Computed values

## breaking of the Ga-O bond in a cluster model of Ga2O3, GaF2(H2O)-OGa(OH)2(H2O), on reaction with HCl in the aqueous phase, 3 more waters included explicitly, 1 mol dm⁻³ etchant with its components already associated, metal first takes up the new ligand
ωB97M-V/SMD//B3LYP-D4 results
remark: this method missed its lab check; includes the metal's uptake of water; the metal may hold too few waters; forms with a further bridge, which can be much lower, were left out
ΔG of the reactant complex vs. separated reactants (25 °C): -44.8 kJ mol⁻¹
G_rel of the 1st TS (forming Ga–Cl bond, 25 °C, zero at separated reactants): -2.9 kJ mol⁻¹
G(intermediate) − G(separated reactants) at 25 °C (bond intact, new non-aqua ligand on the metal): -48.3 kJ mol⁻¹
relative free energy of TS2 at 25 °C (Ga-O cleavage, separated reactants taken as zero): -21.1 kJ mol⁻¹
Gibbs free energy change from the separated reactants to the product complex at 25 °C: -33.7 kJ mol⁻¹

## tin-doped Hf0.5Zr0.5O2 in the polar Pca2_1 phase, Sn on 18.8% of cation sites, unstressed, disorder represented by a single Hf13Zr13Sn6O64 quasirandom cell
DFT (LDA) results
remark: not checked against measurements
orientationally averaged ε_∞: 5.29

## alpha-cristobalite SiO2 (101) surface, single silanol coverage 4.9 /nm², reaction O-H* + Hf(MeCp)2Me(OMe) → O-Hf(MeCp)2(OMe)* + CH4 (first ligand exchange), surface cell area 1.63 nm²
transition-state theory on ωB97M-V//r2SCAN+rVV10 results
remark: r2SCAN+rVV10 missed its lab check on barriers; a higher saddle may lie on the way
log10 of the rate constant in s⁻¹ from the adsorbed state at 100 °C: -1.3
log10 of the rate constant in s⁻¹ from the adsorbed state at 200 °C: 1.6
log10 of the rate constant in s⁻¹ from the adsorbed state at 300 °C: 3.6
log10 of the rate constant in s⁻¹ from the adsorbed state at 400 °C: 4.9

## amorphous In-Ga-Zn oxide (In:Ga:Zn = 2:3:1), Ga atom (bonded to 4 O; 3.07 Å from the defect) at an O vacancy holding one H (charge -1; as H on metal; the missing O was bonded to 1 In and 2 Ga; nearest metals Ga at 1.6 Å, Ga at 2.2 Å, In at 2.5 Å, Ga at 2.7 Å and Ga at 3.5 Å)
DFT (r2SCAN) results
remark: not checked against measurements; a learned potential made the glass; it may ionize in a larger cell; metals trap two of the electrons, and in HSE06 such forms are almost never as stable as charge +1; without the cell's charged background, about 0.2 eV higher per unit of positive charge; with the core hole its sign may differ
initial-state Ga 1s core-level shift (CLS) from the mean Ga binding energy in the defect-free film: 0.11 eV
Ga 1s BE shift (initial state only, same atom, defective minus pristine): -0.18 eV

## H-adsorbed wurtzite ZnO(10-10) (4.5 atoms/nm², initially bare), reaction 1/2 H2(g) → H(surface), surface unit cell of 1.34 nm²
rev-vdW-DF2//r2SCAN+rVV10 results
remark: not checked against measurements
average ΔE of reaction over the coverage range from zero to the present coverage: -0.24 eV
mean ΔE_rxn from 1.5 nm⁻² up to this coverage: -0.23 eV

## amorphous In-Zn oxide (In:Zn = 1:3), Zn atom (neighbours O at 2.00, 2.05, 2.05 and 2.06 Å; nearest metal Zn at 2.59 Å; 2.32 Å from the defect) at an O vacancy (charge +1; the missing O was bonded to 2 In and 2 Zn; nearest metals Zn at 1.8 Å, Zn at 2.3 Å, In at 2.4 Å, In at 2.6 Å and Zn at 2.8 Å)
HSE06 on r2SCAN geometries results
remark: a learned potential made the glass; it may ionize in a larger cell; this form is never the stable one in HSE06
s-orbital spin population in the atom's PAW sphere: 0.023 electrons
atomic p spin population (PAW sphere): 0.021 electrons
spin-up minus spin-down d occupation in the atom's PAW sphere: 0.015 electrons

## gas-phase reaction YCp3 + HF → YCp2F + CpH
ωB97M-V//PBE0-D3(BJ) results
remark: not checked against measurements; the reactants first form a complex; the barrier from the reactants' complex may be much higher
one-step activation enthalpy at 298 K relative to the separated reactants: -26.1 kJ mol⁻¹
one-step Gibbs free energy barrier at 298 K and 1 bar relative to the separated reactants: 11 kJ mol⁻¹
one-step Gibbs free energy barrier at 500 K and 1 bar relative to the separated reactants: 38 kJ mol⁻¹
one-step Gibbs free energy barrier at 700 K and 1 bar relative to the separated reactants: 66 kJ mol⁻¹

## gas-phase reaction Ga(CH2SiMe3)Cl2 → GaCl2 + CH2SiMe3
a collision-limit estimate on ωB97M(2)//PBE0-D3(BJ) results
remark: not checked against measurements
log10 of the upper limit to the high-pressure-limit rate constant (s⁻¹) at 200 °C: -16.7
log10 of the upper limit to the high-pressure-limit rate constant (s⁻¹) at 300 °C: -10.3
log10 of the upper limit to the high-pressure-limit rate constant (s⁻¹) at 400 °C: -5.8